fluorinated m-HfO2(-111) with 18.3 F/nm², ligand transfer F* + SiF2Cl2 → Cl* + SiF3Cl, which hands Cl to a top Hf atom (originally bonded to 5 F and 3 O), periodic surface cell, 1.31 nm² in area / RPBE//r²SCAN+rVV10 (remark: r2SCAN+rVV10 missed its lab check on barriers; the barrier may be largely the molecule's release from another site; the starting site has a lower form; the surface is metastable, as it has a lower form) / activation barrier (from the adsorbed state) 1.21 eV / transition-state energy (relative to the separated reactants) 1.70 eV / reverse barrier (from the adsorbed products) 0.41 eV
Ru(0001) with a terrace F coverage of 4.0 nm⁻², etch step *RuO2 + *F → RuO2F(g) (the Ru is an adatom, and takes F from the terrace), periodic surface cell, 1.01 nm² in area / rev-vdW-DF2//r²SCAN+rVV10 (remark: not checked against measurements; a lower path may exist; a structure isn't fully relaxed; the products lie above the transition state; the saddle covers only part of the step) / activation barrier 0.28 eV
otherwise uncovered (10-10) surface of InN, reaction SiH3* → SiH2* + H* (decomposition of an adsorbed fragment; the group's H moves to a surface N atom that is two bonds from its site, and its Si atom bonds to a surface In atom that is three or more bonds from its site) at two bonded surface atoms (In-H and N-SiH3), slab model with a 1.61 nm² lateral cell / r²SCAN+rVV10 (remark: this method missed its lab check on barriers) / activation barrier 1.22 eV
H-covered InP(001), 2×2 reconstructed, reaction GaCl3(g) + H* → GaCl2* + HCl(g) (exchange with a surface group; the molecule's Cl atom bonds to the surface group's H atom, and the rest of the molecule stays on the surface) at a surface P atom, one H atom per surface dimer, 1.39 nm² supercell / r²SCAN+rVV10 (remark: not checked against measurements; the saddle may be that of another motion) / activation barrier (from the adsorbed state) 1.93 eV / transition-state energy (relative to the separated reactants) 0.04 eV / reverse barrier (from the adsorbed products) 0.12 eV / overall barrier (largest rise from any state to a later one, desorption included) 2.20 eV
GeSe (amorphous), reaction Ge-Se + HF → Ge-F + H-Se of one molecule with one Ge-Se bond, for a representative 2.37 Å Ge–Se bond, attacked Ge coordinated by 2 Se and 2 Ge, leaving Se by 2 Ge, Ge–Se–Ge angle 107° / PBE0-D3(BJ) on r²SCAN+rVV10 geometries (remark: barely checked against measurements; a learned potential made the glass; other bonds change too; probably about 0.2 eV too low, to judge by coupled cluster on molecules) / activation barrier (from the molecule's lowest state beside the bond) 0.92 eV
otherwise uncovered Si0.5Ge0.5(001)-2×1, commensurate with the silicon lattice at −2.0% strain, reaction GaCH3* → Ga* + CH3* (decomposition of an adsorbed fragment; the group's CH3 moves to a surface Ge atom that is two bonds from its site) bridging the two atoms of one dimer (Si and Si), slab model with a 2.36 nm² lateral cell / rev-vdW-DF2//r²SCAN+rVV10 (remark: r2SCAN+rVV10 missed its lab check on barriers; one random arrangement of the alloy; the surface rearranged as it relaxed) / activation barrier (from the start of the path) 0.88 eV / reverse barrier 1.47 eV
a-SiO2 surface with OH coverage of 4.1 nm⁻², etch step (*O)3SiF + HF(g) + iPrOH(g) → (*O)2SiF2 + *OH + CH3(CH(CH3)(OH))(g) (HF breaking the Si-O back bond, with iPrOH as the proton's relay), reacting Si: initial d(Si-F) = 1.58 Å, d(Si-O) = 1.60, 1.61, 1.63 Å, 1.61 Å bond broken, 1.45 nm² supercell / RPBE//r²SCAN+rVV10 (remark: r2SCAN+rVV10 missed its lab check on barriers; a higher saddle may lie on the way; one patch of a glass that a learned potential made; one site of one small amorphous model; the reference surface relaxed to a lower form; the surface is metastable, as it has a lower form) / activation barrier (from the adsorbed state) 1.15 eV
hydrogen-terminated germanium (110) with one Ge-H bond per top-layer atom, etch step (*Ge)(*GeH)2Ge(OCH3) + HCl(g) → (*Ge)(*GeH)GeCl(OCH3) + *GeH2 (HCl breaking the Ge-Ge chain bond), simulation box with 1.36 nm² in-plane area / RPBE//r²SCAN+rVV10 (remark: r2SCAN+rVV10 missed its lab check on barriers) / activation barrier (from the adsorbed state) 1.86 eV / transition-state energy (relative to the separated reactants) 1.89 eV / reverse barrier 0.57 eV